Simulation summary

Crystal  Symmetry  System  Method  Remark  Result
Fe$_{2}$Sb$_{3}$  R$\bar{3}$c  -  PET-OMat-S (machine-learned potential)  -  incompressibility 108 GPa
Sc$_{5}$Fe$_{2}$Cu  Fmmm  silver-on-copper substitution (AgCu), substitution level 1/4  HSE06 hybrid DFT  -  ΔE$_{sub}$ -0.6 eV
GaAl6P6Sb  Cm  Hg substituting for Al (site 4 of 6), 1 in 18  DFT (PBEsol)  -  ΔE$_{sub}$ 0.8 eV
InAlGaP$_{2}$As  C2  -  DFT (PBEsol)  doubtful  ε$_{∞}$ (isotropic average) 10.76; directionally averaged long-wavelength refractive index 3.280
lithium aluminum disulfide  R3m  -  SevenNet-l3i5 (machine-learned potential)  -  isotropic shear modulus μ (Hill approximation) 17.67 GPa; Hill-averaged Young's modulus 48.25 GPa; C$_{11}$ 124.6 GPa; C$_{12}$ 50.52 GPa; C$_{13}$ 17.81 GPa; C$_{33}$ 119.8 GPa
Mo  Im-3m  Sr substituting for Mo, 1.85% Sr  HSE06 hybrid DFT  -  near-Fermi-level density of states (DOS, window half-width ≈ 0.4 eV) 0.475 states/eV per atom
BeSiSb$_{2}$(110) surface  I$\bar{4}$2d  film thickness 8.2 Å  TASK  -  IP 4.8 eV
ordered PtS$_{0.5}$Se$_{1.5}$  -  freestanding sheet  DFT-LDA  doubtful  IP 6.1 eV